First-principles data

Sc₂BiSbO₈(010) (Cmmm, #65), 3.5-Å-thick slab; r2SCAN; surface energy 1.05 J/m²